DFT results

compound  space group  system  experiment  functional  remark  result
TiW5Ge2  P-4m2  at a pressure of 12 GPa  -  PBEsol  -  average volume per atom 14.4 Å3/atom
COSe  R3m  -  -  TASK  -  directional harmonic mean hole mass ⟨1/m_h*⟩⁻¹ 3.409 m₀
B7As3Sb4  R3  biaxially strained by -1.2% in the (0001) plane  -  r2SCAN  -  directional harmonic mean hole mass ⟨1/m_h*⟩⁻¹ 0.222 m₀; strain-induced change in total energy 4.713 meV atom⁻¹; average in-plane stress (tensile positive) -3.931 GPa
LiZrNiIn  F-43m  -  -  r2SCAN  -  cell length a 6.314 Å; density 7.170 g/cm³; average nearest-neighbor distance ⟨d_NN⟩ 2.734 Å
Cs3RbSn4Bi4  Cm  uniaxial [001] strain of -1.5%  -  r2SCAN  -  longest center-to-vertex distance in the Rb coordination polyhedron 3.837 Å; mean lateral strain ε_lat 0.459 %
Ti2Al3Pt3  R-3m  -  -  WC  doubtful: the average over energy may be far from the value at the Fermi level itself, and can even change the other way  mean density of states in a window of roughly ±0.4 eV centred on E_F 0.643 states/eV per atom
CsKZn2As2  P-3m1  -  -  r2SCAN  -  C13 9.33 GPa; C33 50.27 GPa; C44 15.73 GPa; Poisson's ratio (Voigt–Reuss–Hill average) 0.215; aggregate compressional wave velocity V_P 3.937 km/s; polycrystalline transverse sound velocity 2.373 km/s
Cd2Zn3Se3Te2  R3m  -  -  GW (G0W0@r²SCAN)  -  theoretical electronic band gap 1.00 eV
CoFe  Pmma  -  CoFe (Pm-3m): saturation moment per atom = 2.4 μB (nearly complete atomic order)  PBEsol+SOC  not the ground state  net magnetic moment μ 0.49 μ_B/atom
ordered Ta0.5Nb0.5Co3  Pmm2  -  -  r2SCAN  -  cell length a 4.206 Å; b-axis length 4.979 Å; c 4.684 Å; density 10.62 g/cm³; average nearest-neighbor distance ⟨d_NN⟩ 2.447 Å
Ne  Im-3m  biaxially strained by +2% in the (001) plane  -  GLLB-SC  doubtful  directional harmonic mean hole mass ⟨1/m_h*⟩⁻¹ 7.850 m₀
Pt5Ag4  I4/mmm  -  -  PBEsol  -  average volume per atom 15.6 Å3/atom
WSSe  R3m  -  -  rVV10  -  arithmetic mean of the Voigt and Reuss shear moduli 35.15 GPa; Young's modulus (Voigt–Reuss–Hill average) 87.01 GPa; C11 200.3 GPa; C12 45.19 GPa; C13 16.03 GPa
ScInPbCl6  P312  -  -  r2SCAN  -  theoretical electronic band gap 3.16 eV
PbZnS2  P3m1  -  -  HSE06@PBE  -  theoretical smallest direct gap 2.316 eV
HfSn2S6  -  free-standing 2D crystal, isotropic in-plane strain of +4.8%  -  HSE06@PBE  -  theoretical smallest direct gap 2.084 eV
MnB4  Pnnm  uniaxial [001] strain of -0.75%  -  v2-sregTM  -  net magnetic moment μ 0.12 μ_B/atom
Sr2CoGe  R3m  uniaxial [0001] strain of -1%  -  r²SCAN+rVV10  -  average volume per atom 30.1 Å3/atom
Hf2GaC  R3m  -  -  r²SCAN+SOC  doubtful: the average over energy may be far from the value at the Fermi level itself, and can even change the other way  mean density of states in a window of roughly ±0.2 eV centred on E_F 0.243 states/eV per atom
CrB-type NbB  -  biaxially strained by +0.75% in the (001) plane  -  PET-MAD-S 1.6 (machine-learned potential)  -  strain-induced change in total energy 2.182 meV atom⁻¹; average in-plane stress (tensile positive) 4.044 GPa
AgAuGa8  C222  -  -  PBEsol  -  optical reflectivity at a wavelength of 589 nm 81.86 %; RI at 589 nm 2.104; 589 nm extinction coefficient 6.064; RI at 193 nm 0.539; 193 nm extinction coefficient 1.887
ScZnAlSn  Pmmm  -  -  PBEsol  -  minimum optical phonon frequency ω_min at the Γ point (imaginary modes negative) 98.96 1/cm
In7Te  Fm-3m  uniaxial [110] strain of +0.75%  -  MACE-MPA-0 (machine-learned potential)  -  average volume per atom 28.4 Å3/atom
Ca3PbSe4  P4/mmm  -  -  TASK  -  directional harmonic mean hole mass ⟨1/m_h*⟩⁻¹ 0.213 m₀